{"formula": "Ag4Al5Ca2", "sg": "Fmmm, #69", "case": "neutral calcium self-interstitial (Ca_{i}), 33 atoms per supercell, pure elements as reference", "xc": "r²SCAN+D3(BJ)-ATM", "formation energy [eV]": 0.60}